DFT results

ωB97M-V//ωB97X-D3(BJ) predicts that gaseous VCl2(NHMe) (name: dichloro(methylamido)vanadium) (remark: not checked against measurements) has an adiabatic ionization energy of 8.33 eV.
r2SCAN+rVV10 gives the reaction [C6H4N3]* + MoO2Cl2 → Cl* + [C6H4N3]MoO2Cl at a full inhibitor layer of benzotriazole (bound by benzotriazole + OH* → C6H4N3* + H2O; 2.1 per nm²) on amorphous SiO2 film surface with an areal OH density of 4.1/nm² (surface cell area 1.45 nm²) (remark: an unconfirmed saddle; one patch of a glass that a learned potential made; the slab has a lower form) a Bader atomic charge of the Si atom taking part in the reaction, at the transition state of 3.28 e, a Bader atomic charge of the N atom taking part in the reaction, at the transition state of -0.15 e, a Bader atomic charge of the Mo atom taking part in the reaction, at the transition state of 2.50 e and a Bader atomic charge of the Cl atom taking part in the reaction, at the transition state of -0.73 e.
DFT (r2SCAN) gives an In atom (bonded to 6 O; 2.21 Å from the defect) at an O vacancy (charge +2; the missing O was bonded to 4 In and 1 Ga; nearest metals Ga at 2.2 Å, In at 2.2 Å, In at 2.4 Å, In at 2.5 Å and In at 2.6 Å) in non-crystalline In-Ga oxide of metal composition In:Ga = 3:1 (remark: such values missed their lab check, which had only other elements; a learned potential made the glass; includes a lasting rearrangement of the glass) an indium-115 quadrupolar coupling C_Q of -228 MHz and an EFG tensor asymmetry of 0.59.
ωB97M-V without VV10//ωB97X-D3(BJ) gives gaseous ZrEtCl3 (name: trichloro(ethyl)zirconium) a μ_tot of 1.71 D.
HSE06 ΔSCF on r2SCAN geometries predicts that a Zn atom (neighbours O at 2.08, 2.13, 2.15 and 2.15 Å; H at 1.58 Å; nearest metal Zn at 2.73 Å; 1.58 Å from the defect) at an O vacancy holding one H (charge -1; as H on metal; the missing O was bonded to 1 In and 3 Zn; nearest metals In at 1.4 Å, Zn at 2.2 Å, Zn at 2.4 Å, Zn at 3.0 Å and In at 3.2 Å) in amorphous InGaZnO4 (remark: not checked against measurements; a learned potential made the glass; metals trap two of the electrons, and in HSE06 such forms are almost never as stable as charge +1; includes a lasting rearrangement of the glass; without the cell's charged background, about 0.2 eV higher per unit of positive charge) has a core-electron binding energy shift ΔCEBE of Zn 2p from the Zn mean in the defect-free film of 0.12 eV.
r2SCAN on r2SCAN+rVV10 geometries predicts that intact adsorbed AlMe3 on bare Cu(111) (coverage 1.14 per nm²) has an adsorbate-modified work function of 4.50 eV.
harmonic transition-state theory on r2SCAN+rVV10//rev-vdW-DF2 gives the elementary step CH2CCH2* → CH2CCH* + H* on the Si-terminated (011) surface of MnP-type RhSi (axes b < a < c) (remark: the same calculation in rev-vdW-DF2 missed its lab check on barriers) a decadic logarithm of the forward rate coefficient in s⁻¹ at 200 °C of 3.1, a decadic logarithm of the forward rate coefficient in s⁻¹ at 300 °C of 4.9, a decadic logarithm of the forward rate coefficient in s⁻¹ at 400 °C of 6.1, a common logarithm of the rate constant of the back reaction in s⁻¹ per site, at 300 °C and unit coverages of 6.9 and a log₁₀ of the surface reaction probability per collision from the gas phase at 300 °C of 0.0.
PBE0-D3(BJ)//ωB97X-D3(BJ) gives the gas-phase dissociation AlH(SiMe3) → AlH + SiMe3 (remark: not checked against measurements) a BDE at 0 K of 1.64 eV.